Simulation summary

| Crystal | Symmetry | Functional | Result |
|---|---|---|---|
| orthorhombic CaFe$_3$O$_5$ | Cmcm | Boltzmann equation in the hybrid HSE06 | κ$_C$/(κ$_P$ + κ$_C$) at room temperature (phonon BTE, HSE06) 12.48 %; HSE06 mean relative line width of the phonon modes at room temperature from the Peierls-Boltzmann equation 3.64 % |
| orthorhombic Ba$_2$Cu$_3$O$_5$ | Cmmm | Boltzmann equation in the hybrid HSE06 | κ$_C$/(κ$_P$ + κ$_C$) at room temperature (phonon BTE, HSE06) 8.37 %; HSE06 mean relative line width of the phonon modes at room temperature from the Peierls-Boltzmann equation 2.74 % |
| Zn2GeS4 | I-42m | Boltzmann equation in the hybrid HSE06 | κ$_C$/(κ$_P$ + κ$_C$) at room temperature (phonon BTE, HSE06) 0.65 %; lattice thermal conductivity anisotropy κ$_{max}$/κ$_{min}$ at room temperature (HSE06) 1.63; HSE06 lattice thermal conductivity along the least conductive direction at room temperature 10.48 W/m-K; mode-averaged phonon linewidth normalized by frequency at room temperature with the HSE06 hybrid functional 1.5 %; average lattice thermal conductivity at room temperature from the Boltzmann transport equation (HSE06) 12.66 W/m-K |
| Ga2SbP | I-42d | Boltzmann equation in the hybrid HSE06 | κ$_C$/(κ$_P$ + κ$_C$) at room temperature (phonon BTE, HSE06) 0.00 %; ratio of maximum to minimum directional lattice thermal conductivity at room temperature from the Boltzmann transport equation with HSE06 1.11; min. principal κ$_L$ (300 K, BTE, HSE06) 25.78 W/m-K; mode-averaged phonon linewidth normalized by frequency at room temperature with the HSE06 hybrid functional 0.5 %; average lattice thermal conductivity at room temperature from the Boltzmann transport equation (HSE06) 27.73 W/m-K |
| cubic Cr$_2$MgS$_4$ | Fd$\bar{3}$m | Boltzmann equation in the hybrid HSE06 | κ$_C$/(κ$_P$ + κ$_C$) at room temperature (phonon BTE, HSE06) 1.96 %; HSE06 mean relative line width of the phonon modes at room temperature from the Peierls-Boltzmann equation 0.41 % |
| K2NiP2 | Cmcm | Boltzmann equation in the hybrid HSE06 | κ$_C$/(κ$_P$ + κ$_C$) at room temperature (phonon BTE, HSE06) 10.40 %; ratio of maximum to minimum directional lattice thermal conductivity at room temperature from the Boltzmann transport equation with HSE06 1.84; min. principal κ$_L$ (300 K, BTE, HSE06) 1.02 W/m-K; HSE06 mean relative line width of the phonon modes at room temperature from the Peierls-Boltzmann equation 2.91 %; average lattice thermal conductivity at room temperature (HSE06) 1.39 W/m-K |
| tetragonal Al$_2$Ca$_3$O$_6$ | I4/mmm | Boltzmann equation in the hybrid HSE06 | κ$_C$/(κ$_P$ + κ$_C$) at room temperature (phonon BTE, HSE06) 12.08 %; ratio of maximum to minimum directional lattice thermal conductivity at room temperature from the Boltzmann transport equation with HSE06 1.84; HSE06 lattice thermal conductivity along the least conductive direction at room temperature 4.37 W/m-K; HSE06 mean relative line width of the phonon modes at room temperature from the Peierls-Boltzmann equation 2.90 %; average lattice thermal conductivity at room temperature from the Boltzmann transport equation (HSE06) 6.82 W/m-K |
| monoclinic CdCu$_2$S$_3$SeSn | Cm | Boltzmann equation in the hybrid HSE06 | κ$_C$/(κ$_P$ + κ$_C$) at room temperature (phonon BTE, HSE06) 1.96 %; ratio of maximum to minimum directional lattice thermal conductivity at room temperature from the Boltzmann transport equation with HSE06 1.18; min. principal κ$_L$ (300 K, BTE, HSE06) 4.99 W/m-K; mode-averaged phonon linewidth normalized by frequency at room temperature with the HSE06 hybrid functional 3.1 %; average lattice thermal conductivity at room temperature (HSE06) 5.42 W/m-K |
| ilmenite-type MgMnO$_3$ | - | Boltzmann equation in the hybrid HSE06 | κ$_C$/(κ$_P$ + κ$_C$) at room temperature (phonon BTE, HSE06) 1.49 %; mode-averaged phonon linewidth normalized by frequency at room temperature with the HSE06 hybrid functional 0.9 % |
| trigonal GeInO$_3$ | P$\bar{3}$1m | Boltzmann equation in the hybrid HSE06 | κ$_C$/(κ$_P$ + κ$_C$) at room temperature (phonon BTE, HSE06) 1.14 %; ratio of maximum to minimum directional lattice thermal conductivity at room temperature from the Boltzmann transport equation with HSE06 1.29; min. principal κ$_L$ (300 K, BTE, HSE06) 17.05 W/m-K; HSE06 mean relative line width of the phonon modes at room temperature from the Peierls-Boltzmann equation 1.19 %; average lattice thermal conductivity at room temperature (HSE06) 20.4 W/m-K |
| orthorhombic BeO$_3$Zn$_2$ | Imm2 | Boltzmann equation in the hybrid HSE06 | κ$_C$/(κ$_P$ + κ$_C$) at room temperature (phonon BTE, HSE06) 1.48 %; ratio of maximum to minimum directional lattice thermal conductivity at room temperature from the Boltzmann transport equation with HSE06 1.15; min. principal κ$_L$ (300 K, BTE, HSE06) 20.35 W/m-K; HSE06 mean relative line width of the phonon modes at room temperature from the Peierls-Boltzmann equation 1.19 %; average lattice thermal conductivity at room temperature (HSE06) 22.3 W/m-K |
| hexagonal GaO$_3$Sc | P6$_3$cm | Boltzmann equation in the hybrid HSE06 | κ$_C$/(κ$_P$ + κ$_C$) at room temperature (phonon BTE, HSE06) 7.15 %; ratio of maximum to minimum directional lattice thermal conductivity at room temperature from the Boltzmann transport equation with HSE06 1.03; min. principal κ$_L$ (300 K, BTE, HSE06) 11.75 W/m-K; HSE06 mean relative line width of the phonon modes at room temperature from the Peierls-Boltzmann equation 1.91 %; average lattice thermal conductivity at room temperature (HSE06) 11.86 W/m-K |